First-principles data

| crystal | method | remark | bond strength (BDE, 0 K) [eV] |
|---|---|---|---|
| gas-phase dissociation PtMe3(OH) → PtMe3 + OH | PBE0-D3(BJ)//ωB97X-D3(BJ) | not checked against measurements | 2.99 |